- NaAg₃Ge₄Si₃S₁₂ (No. 161): r2SCAN+rVV10 formation energy -0.53 eV atom⁻¹
- Tl₂Al₂W₃MoO₁₆ (No. 156), fluorine substituting for oxygen (F(O)): the study of a defect in HSE06 (with r2SCAN+rVV10's lattice and size correction) HSE06 dopant donor ionization energy EC − ED 1.99 eV, defect acceptor ionization energy EA − EV calculated with HSE06 4.48 eV, HSE06 ionization energy of the deepest defect level, measured from the nearer band edge 1.99 eV
- Cs2MgSnSe2S2 (P21212): DFT (PBEsol) D_calc 4.32 g cm⁻³, formation energy with respect to competing phases 62 meV atom⁻¹
- Ni3O2(BO3) (Pbam): r2SCAN+U shear modulus G 76 GPa, Young's modulus (Y) 201 GPa
- barium cerium ruthenium oxide Ba₂CeRuO₆ (No. 225): DFT (r2SCAN) calculated energy band gap 0.35 eV
- samarium iron carbide SmFeC₂ (No. 38): DFT (r2SCAN) formation energy -0.26 eV atom⁻¹
- yttrium lead antimonide YPb₂Sb₂ (No. 166): DFT (r2SCAN) V/N 33.7 Å3/atom
- NaTi₂O₂N (No. 164): DFT (r2SCAN) V/N 10.1 Å3/atom
- intermetallic W₉FeAl (No. 129): DFT (r2SCAN) D_calc 17.04 g cm⁻³, formation energy with respect to competing phases 44 meV atom⁻¹, cohesive energy per atom 7.27 eV atom⁻¹, DOS(EF) 0.33 per eV per atom
- Fe6PtInN (I-4m2): DFT (r2SCAN) (remark: the magnetic order is undecided) maximum atomic magnetic moment μ_max 2.73 μ_B, μ0M 0.00 T, magnitude of the spin polarization at the Fermi level 0.00 %, energy by which FM order is favored over the best competing order -2.1 meV per magnetic atom
- sodium indium gallium oxide Na₅In₂Ga₃O₁₀ (No. 12): DFT (r2SCAN) formation energy -1.95 eV atom⁻¹
- thallium magnesium indium telluride TlMg₃In₅Te₁₂ (No. 5): r2SCAN+rVV10 D_calc 5.34 g cm⁻³, formation energy with respect to competing phases 32 meV atom⁻¹, cohesive energy per atom 3.00 eV atom⁻¹
- B₂SeS (No. 10): hybrid DFT (HSE06) V/N 17.9 Å3/atom
- Cu2NiSi (Cmce), (310) surface, no spin: DFT (r2SCAN) (remark: perhaps lowered by a distortion) surface energy γ 1.53 J/m²
- cesium scandium hafnium sulfide CsSc₉Hf₅S₂₄ (No. 10): r2SCAN+rVV10 V/N 25.8 Å3/atom
- Ni7Ge3 (C2/m): DFT (r2SCAN) formation energy -0.22 eV atom⁻¹
- B₃AsO₆ (No. 19): DFT (PBEsol) shear modulus G 6 GPa, Young's modulus (Y) 12 GPa
- ScCu4Zn (F-43m): DFT (r2SCAN) mean formation energy of a set of vacancies 1.30 eV
- Cd2Zn (P-3m1), (01-11) surface: r2SCAN+rVV10 surface energy γ 0.55 J/m²
- intermetallic LiMnAl₂ (No. 123), (001) facet, slab: large: DFT (r2SCAN) E_ads(H) from r2SCAN -0.45 eV, E_ads(N) from r2SCAN -1.24 eV, r2SCAN adsorption energy of H relative to that of N 0.79 eV
- B33 TiNi (No. 63), (111) facet, non-spin-polarized: DFT (r2SCAN) workfunction 4.17 eV
- Hg₂ScIn₃Sn₂S₁₂ (No. 44): r2SCAN+rVV10 D_calc 4.98 g cm⁻³, formation energy with respect to competing phases 33 meV atom⁻¹, cohesive energy per atom 3.63 eV atom⁻¹
- magnesium beryllium fluoride MgBe₂F₆ (No. 72): hybrid DFT (HSE06) calculated energy band gap 9.60 eV
- SiN (No. 36): hybrid DFT (HSE06) V/N 12.6 Å3/atom
- SrYMgTaO₆ (No. 2): DFT (r2SCAN) D_calc 6.49 g cm⁻³, formation energy with respect to competing phases 31 meV atom⁻¹, cohesive energy per atom 6.65 eV atom⁻¹
- Ag₂Hg₂SiSe₃S₂ (No. 1): DFT (LDA) compression modulus 57 GPa
- Ba₄Sr₁₂LaAsS₁₆ (No. 2), neutral sulfur-site vacancy (V(S)), sulfur chemical potential at its upper limit: r2SCAN+rVV10 energy of formation 5.36 eV
- CuB2O4 (Pccn): DFT (r2SCAN) maximum atomic magnetic moment μ_max 0.69 μ_B, μ0M 0.00 T, energy by which FM order is favored over the best competing order -21 meV per magnetic atom
- tantalum sulfide Ta₅S (No. 129): r2SCAN+rVV10 compression modulus 123 GPa
- magnesium chromium nitride MgCr₃N₄ (No. 65): DFT (r2SCAN) magnetization M 0.00 Bohr magnetons per atom
- magnesium cadmium sulfide Mg₂CdS₃ (No. 43): hybrid DFT (HSE06) magnetization M 0.00 Bohr magnetons per atom
- CoSnTe (Pbca): DFT (r2SCAN) formation energy -0.08 eV atom⁻¹